Simulation summary

Formula; Case; Theory; Remark; Enthalpy minus the summed enthalpies of the isolated reactants, all at 298 K [kJ mol⁻¹]
product complex of the gas-phase abstraction Co(tmeda)Cl2 + NH2 → Co(CH3N(CH3)CH2CHN(CH3)CH3)Cl2 + NH3; "triplet; tmeda: tetramethylethylenediamine"; PW6B95-D3(BJ)//ωB97X-D3(BJ); "not checked against measurements; spin-contaminated"; -132.9